Task: estimate the DD-PBE0 on HSE06 geometries result for a defect pair of N on the O site and Ta on the Hf site in m-HfO2 (charge -1, spin 1/2, on the O site with 4 Hf at a mean 2.20 Å, about C1 symmetry, nucleus: Ta with 6 O at 2.05 to 2.24 Å and 1 N at 2.12 Å, part of the defect and with the most spin) (remark: transition-metal guests' couplings missed their lab check; much of the isotropic part may be the PAW potential's error; the PAW potential made test molecules' isotropic parts too large; the orbital term is left out, and may be large; the isotropic part lacks core polarization).
Answer: isotropic ¹⁸¹Ta hyperfine coupling a -520 MHz

Task: estimate the DD-PBE0 on HSE06 geometries result for Ta on Hf's site next to Y on Zr's site in HfZrO4 (Pc) (polar orthorhombic phase, Hf and Zr in alternate (001) planes, charge -1, spin 1/2, about C1 symmetry, nucleus: Ta with 7 O at 1.95 to 2.29 Å, part of the defect and with the most spin) (remark: transition-metal guests' couplings missed their lab check; much of the isotropic part may be the PAW potential's error; the PAW potential made test molecules' isotropic parts too large; the orbital term is left out, and may be large; the isotropic part lacks core polarization).
Answer: isotropic ¹⁸¹Ta hyperfine coupling a -520 MHz

Task: estimate the DD-PBE0 on HSE06 geometries result for Ta on the Al site in wurtzite AlN (charge +1, spin 1/2, about Cs symmetry, nucleus: Ta with 5 N at 1.96 to 2.78 Å, part of the defect and with the most spin) (remark: transition-metal guests' couplings missed their lab check; much of the isotropic part may be the PAW potential's error; the PAW potential made test molecules' isotropic parts too large; the orbital term is left out, and may be large; the isotropic part lacks core polarization).
Answer: isotropic ¹⁸¹Ta hyperfine coupling a -413 MHz

Task: estimate the HSE06 hybrid DFT result for a defect pair of Hf on the Zr site and Ta on the Zr site in m-ZrO2 (charge 0, spin 1/2, about C1 symmetry, nucleus: Ta with 7 O at 2.01 to 2.24 Å, part of the defect and with the most spin) (remark: transition-metal guests' couplings missed their lab check; much of the isotropic part may be the PAW potential's error; the PAW potential made test molecules' isotropic parts too large; the orbital term is left out, and may be large; the isotropic part lacks core polarization; in a test radical the isotropic part was over 25% off the all-electron value).
Answer: isotropic ¹⁸¹Ta hyperfine coupling a -443 MHz